{"compound": "TlYS2", "space_group": "R-3m", "system": "(11-20) surface, 7.9 Å film", "method": "DFT (PBEsol)", "ionization energy [eV]": 4.70}
{"compound": "(1 1 0)-oriented rock-salt NaCl surface", "system": "slab thickness = 8.0 Å", "method": "DFT (PBE)", "ionization energy [eV]": 6.35, "lab value": "NaCl (Fm-3m): ionisation energy 9 eV"}
{"compound": "baddeleyite (zirconium(IV) oxide)", "system": "(0 0 1)-oriented surface, slab thickness = 5.3 Å", "method": "DFT (PBE)", "remark": "doubtful: the cells may differ in a second way, such as a distortion that only some of them made, so their differences needn't come from the stated change", "ionization energy [eV]": 7.03}
{"compound": "Sb2 Se2 Te1", "space_group": "R-3m", "system": "nanosheet, 2L", "method": "DFT-LDA", "ionization energy [eV]": 5.37}
{"compound": "potassium platinum carbide (K2PtC2)", "space_group": "P-3m1", "system": "(11-20)-oriented surface, slab thickness = 10.2 Å", "method": "DFT-LDA", "ionization energy [eV]": 2.28}
{"compound": "SiP", "system": "neutral Si-on-P antisite (site 3 of 3) in a sheet, 36-atom cell", "method": "DFT (PBEsol)", "remark": "doubtful", "ionization energy [eV]": 5.45}
{"compound": "S1 Se1 Sn1", "space_group": "P3m1", "system": "nanosheet, 3L", "method": "PBE+D3(BJ)", "remark": "doubtful", "ionization energy [eV]": 6.27}
{"compound": "InAl2AsSb2", "space_group": "P3m1", "system": "(11-20) surface, 6.6 Å film", "method": "DFT (PBE)", "ionization energy [eV]": 4.94}